Simulation summary

Calculations on a cadmium atom occupying an indium lattice site in wurtzite InP with the study of a defect (r2SCAN, against HSE06's band edges) yield a defect's formation energy in mid-gap, under the growth that favours it of 0.39 eV. With the study of a defect (r2SCAN, against HSE06's band edges, with one trapped carrier's self-interaction removed), we obtain for an indium atom occupying a magnesium lattice site in Zn$_{3}$MgS$_{4}$ (space group P$\bar{4}$3m) a defect's formation energy in mid-gap, under the growth that favours it of -0.13 eV. Calculations on interstitial silver in HgMgSeS (space group R3m) with the study of a defect (r2SCAN+rVV10, against HSE06's band edges) yield a defect's formation energy in mid-gap, under the growth that favours it of 0.72 eV and an interstitial's formation energy in mid-gap, from its element of 0.72 eV. With the study of a defect (r2SCAN, against HSE06's band edges), we obtain for O vacancy in Ag2O3 (space group Fdd2) a defect's formation energy in mid-gap, under the growth that favours it of 0.37 eV. Calculations on a germanium atom occupying a selenium lattice site in Cd$_{4}$SeS$_{3}$ (space group Pmn2$_{1}$) with the study of a defect (r2SCAN+rVV10, against HSE06's band edges) yield a defect's formation energy in mid-gap, under the growth that favours it of 2.43 eV. With the study of a defect (r2SCAN, against HSE06's band edges), we obtain for Mn on Zn's site in alpha-Zn2V2O7 (space group C2/c) a defect's formation energy in mid-gap, under the growth that favours it of -0.46 eV. Calculations on interstitial Na in Cd7ZnTe8 (space group F-43m) with the study of a defect (r2SCAN+rVV10, against HSE06's band edges) yield a defect's formation energy in mid-gap, under the growth that favours it of 0.22 eV and an interstitial's formation energy in mid-gap, from its element of -0.98 eV. With the study of a defect (r2SCAN, against HSE06's band edges), we obtain for an antimony atom occupying a sulfur lattice site in In$_{2}$ZnCu$_{2}$S$_{5}$ (space group Cm) a defect's formation energy in mid-gap, under the growth that favours it of 1.19 eV. Calculations on interstitial sodium in monoclinic HfO$_{2}$ with the study of a defect (r2SCAN, against HSE06's band edges, with one trapped carrier's self-interaction removed) yield a defect's formation energy in mid-gap, under the growth that favours it of 1.11 eV and an interstitial's formation energy in mid-gap, from its element of 1.11 eV. With the study of a defect (r2SCAN, against HSE06's band edges, with one trapped carrier's self-interaction removed), we obtain for an antimony atom occupying a molybdenum lattice site in triclinic MoZnO$_{4}$ a defect's formation energy in mid-gap, under the growth that favours it of 2.18 eV. Calculations on a zinc atom occupying a phosphorus lattice site in LaP$_{7}$ (space group P2$_{1}$/c) with the study of a defect (r2SCAN, against HSE06's band edges) yield a defect's formation energy in mid-gap, under the growth that favours it of 2.15 eV. With the study of a defect (r2SCAN+rVV10, against HSE06's band edges), we obtain for interstitial silver in Bi$_{3}$SbTe$_{6}$ (space group P2$_{1}$/m) a defect's formation energy in mid-gap, under the growth that favours it of 0.06 eV and an interstitial's formation energy in mid-gap, from its element of 0.05 eV.